DFT results

compound	space group	case	functional	remark	result
CaPtGe	Imm2	(100) facet, 6.5 Å film	SCAN+rVV10	-	N(E) within ~0.2 eV of EF 0.435 states/eV per atom
wolframite-type ScTaO4	-	Ag_Sc defect, 1 in 4	PBEsol	-	substitution energy 10.4 eV
BaNiSb	P213	(001) facet, 6.8 Å film	MACE-MPA-0 (machine-learned potential)	-	surface energy γ 0.6 J/m^2
Zr2NbIn	P4/mmm	(110) facet, 12.4 Å film	optB86b-vdW	-	vacuum work function 4.4 eV
SrRuAlO6	P312	-	r2SCAN	-	N(E) within ~0.2 eV of EF 0.165 states/eV per atom; spin polarization near EF 98.78 %; G_Hill 39.97 GPa; isotropic Young's modulus in the Voigt–Reuss–Hill (VRH) scheme 106.0 GPa; stiffness matrix element C11 214.6 GPa; stiffness matrix element C12 114.0 GPa
ScInO3	R3	neutral V_O defect (site 1 of 2), 40-atom cell, from the pure elements	r2SCAN	-	E_f 5.4 eV
ordered HfNbSe0.5S1.5Te2	P1	-	vdW-DF3-opt1	doubtful: it includes the strain energy of another functional's geometry	alloy formation enthalpy from the Cm parent compounds HfNbSe2Te2 and HfNbS2Te2 4.760 meV/atom
HfPd2Au6	C2/m	(001) surface, 12.3 Å film	PBEsol	-	vacuum work function 4.9 eV
ordered Hf0.4Zr0.6C	C2/m	(100) facet, 19.0 Å film	SG4	-	vacuum work function 3.5 eV
ordered In0.75Al0.25Sb	Amm2	neutral Al_In defect (site 2 of 2), 32-atom cell, from the pure elements	LDA	doubtful: it includes the strain energy of another functional's geometry	E_f 0.0 eV
ordered RuCl2.5I0.5	Amm2	-	PBEsol+DMFT	-	maximum PM-phase persistent d-shell moment 0.292 Bohr magnetons; largest instantaneous d-shell moment m_inst 1.400 Bohr magnetons
Sc3Cu2Ga3	Cmcm	-	HSE06	-	N(E) within ~0.4 eV of EF 0.423 states/eV per atom